crystal	space group	functional	remark	PbSi3–PbGe3 mixing energy (C2/m endmembers as reference) [meV/atom]
monoclinic ordered PbSi1.5Ge1.5	No. 8	r2SCAN+SOC	doubtful: it includes the strain energy of another functional's geometry	13.62